First-principles data

[GGA-PBEsol] MoRh [P-6m2], (11-20) surface, 5.5 Å film: workfunction = 4.45 eV
[r²SCAN] cesium platinum iodide [No. 225]: speed of sound (longitudinal, polycrystalline) = 1.857 km/s, v_t (polycrystal) = 1.051 km/s, Debye characteristic temperature from elastic data = 99.33 K
[GGA-PBEsol] chalcopyrite CuInSe2 [I-42d], (110) surface, 8.2 Å film: ⟨d_NN⟩ = 2.403 Å, height difference between the highest and lowest nuclei in the film = 6.648 Å, shortest interatomic distance = 2.307 Å
[GGA-PBEsol] Ni₃PtGe₂Si₂ [No. 99], under -1% of biaxial strain in the (001) plane: mean density of states in a window of roughly ±0.4 eV centred on E_F = 0.304 states/eV per atom